{"compound": "hexagonal Cu2Sr2Br", "space_group": "P-6m2, No. 187", "method": "r2SCAN", "atomic volume [A^3/atom]": 27.2}